{"compound": "AlGaSc", "system": "thin film exposing the (001) face, thickness ≈ 8 Å, indices referred to the ordered cell, In substituted for the outermost Ga", "method": "PBEsol+SOC", "work function Φ [eV]": 3.69}
{"compound": "Ni₅Si", "system": "thin film exposing the (010) face, thickness ~11 Å, Cu replacing the outermost Ni atoms", "method": "r2SCAN", "work function Φ [eV]": 4.39}
{"compound": "Sn₄MoS₁₀", "space_group": "C2/m", "system": "freestanding sheet, 2-layer-thick film", "method": "rVV10", "remark": "doubtful: the cells may differ in a second way, such as a distortion that only some of them made, so their differences needn't come from the stated change", "work function Φ [eV]": 5.90}
{"compound": "theta-CuAl₂", "system": "(1 0 1) surface, thickness t = 7.5 Å", "method": "LDA", "work function Φ [eV]": 4.70}
{"compound": "Ti₂ZrC₃", "space_group": "I4/mmm", "system": "(1 1 0) surface, thickness t = 4.4 Å", "method": "r2SCAN", "work function Φ [eV]": 3.35}
{"compound": "hexagonal ZrO", "space_group": "P-62m", "system": "(10-11) surface, 5.2 Å film", "method": "HSE12", "work function Φ [eV]": 3.08}
{"compound": "Pt₃RhNb₄", "space_group": "P4/mmm", "system": "(1 1 0) surface, thickness t = 7.9 Å", "method": "r2SCAN+SOC", "work function Φ [eV]": 4.49}
{"compound": "Ga₄La₉", "space_group": "I4/m", "system": "(1 0 1) surface, thickness t = 9.3 Å", "method": "BEEF-vdW", "work function Φ [eV]": 2.77}
{"compound": "NiIrSe₄", "space_group": "C2/m", "system": "freestanding sheet, 1L", "method": "HSEsol", "work function Φ [eV]": 5.63}
{"compound": "Sn₃Cu₂", "space_group": "R-3c", "system": "(0001) surface, thickness t = 10.5 Å", "method": "HISS", "work function Φ [eV]": 4.31}
{"compound": "VIr5", "space_group": "Cmmm", "system": "(100) surface, 7.6 Å film", "method": "vdW-DF2", "work function Φ [eV]": 4.81}
{"compound": "Sn₂InPdBa", "system": "thin film exposing the (100) face, thickness ≈ 10 Å, indices referred to the ordered cell, Ga substituted for the outermost In", "method": "HSE06", "work function Φ [eV]": 3.62}
{"compound": "PrCd2", "system": "(10-10) film, about 9 Å thick", "method": "PBEsol+U+SOC", "work function Φ [eV]": 4.35}
{"compound": "beta-SnLi", "system": "(0 0 1) surface, thickness t = 17.1 Å", "method": "optPBE-vdW", "work function Φ [eV]": 4.09}
{"compound": "Sn₂AuNi₂", "space_group": "P3m1", "system": "(11-20) surface, thickness t = 4.3 Å", "method": "HSE12+SOC", "work function Φ [eV]": 4.63}
{"compound": "BiIrTh", "system": "thin film exposing the (110) face, thickness ~7 Å, Y replacing the outermost Th atoms", "method": "PBEsol", "work function Φ [eV]": 3.72}